Computed values

Compound, Symmetry, Functional, Shear modulus [GPa], Young's modulus [GPa], experiment
orthorhombic Al2Ca5Sb6, Pbam, r2SCAN, 26, 65, shear modulus = 24.8 GPa (speed of sound)
orthorhombic AlFe14Ti, Cmmm, r2SCAN, 76, 197, -